H4NF (P63mc), +1% biaxial strain in the (0001) plane by r²SCAN => conduction-band effective mass 0.63 m0
tetragonal Br1 F1 Rb2 (P4/mbm), +1% uniaxial strain along [100] by r²SCAN => conduction-band effective mass 0.42 m0
tetragonal Ge1 Li4 O10 Si1 Ti2 (P4̄m2) by PBEsol => conduction-band effective mass 2.16 m0
tetragonal Ge2 S1 Se1 (P4/nmm) by r²SCAN => conduction-band effective mass 0.15 m0
tetragonal lead calcium zirconium oxide PbCaZr₂O₆ (I4̄2m) by LDA (remark: doubtful) => conduction-band effective mass 0.49 m0
InGa3O6 (Cm), -3% uniaxial strain along [100] by PBE => conduction-band effective mass 0.20 m0
K4CdAs2 (R-3m) by PBEsol => conduction-band effective mass 0.23 m0
trigonal Ga2 In2 S1 Se3 (P3m1) by PBE+D3(BJ) => conduction-band effective mass 0.10 m0
cubic tin zirconium nitride SnZr₅N₈ (F4̄3m) by PBE => conduction-band effective mass 0.50 m0
trigonal cadmium zinc selenide Cd₃ZnSe₄ (P3m1), +4.5% uniaxial strain along [11-20], other dimensions held by PW91 => conduction-band effective mass 0.07 m0
tetragonal lithium sulfide Li₂S (P4₂/mnm) by GLLB-SC => conduction-band effective mass 0.51 m0
m-ZrO₂, +2.25% biaxial strain in the (001) plane by AM05 => conduction-band effective mass 1.74 m0
orthorhombic lead zirconium titanium oxide Pb₂ZrTiO₆ (Pmm2), -1.5% biaxial strain in the (001) plane by SCAN (remark: doubtful) => conduction-band effective mass 1.16 m0
YGaO3 (P3m1) by RPBE (remark: doubtful: it relaxed to a cell whose proportions differ from the given one's by over 8%) => conduction-band effective mass 0.30 m0
Mg4HfSiO8 (F-43m) by SCAN => conduction-band effective mass 0.39 m0
tetragonal Br2 Cd1 F2 K2 (P4/mmm), on the lattice of K2CdF2I2 by r2SCAN+D3(BJ) => conduction-band effective mass 0.52 m0
MgCdGa4O8 (F-43m) by PBEsol+D3 => conduction-band effective mass 0.24 m0
InYAl2N4 (P-42m) by r2SCAN+rVV10 => conduction-band effective mass 0.24 m0
gamma-Si3N4 (Fd-3m), at 16 GPa by PBE+D4 => conduction-band effective mass 0.39 m0; vs observed: Si3N4 (amorphous): electron mass 0.5 m_e (film, approximate value)
trigonal Al1 As2 Ga1 N4 (P3m1) by r²SCAN (remark: doubtful: the gap is so narrow that the bands may be inverted) => conduction-band effective mass 0.57 m0
monoclinic scandium indium aluminum nitride Sc₃In₃AlN₇ (Cm) by mBJ => conduction-band effective mass 0.63 m0
orthorhombic tungsten molybdenum oxide W₂MoO₉ (Cmmm) by PBE (remark: doubtful) => conduction-band effective mass 0.24 m0
tetragonal zinc tin oxide ZnSnO₂ (P4mm), at 2 GPa by LDA => conduction-band effective mass 0.42 m0
tetragonal lead calcium hafnium oxide PbCaHf₂O₆ (P4/mmm), at 3 GPa by PBE => conduction-band effective mass 0.63 m0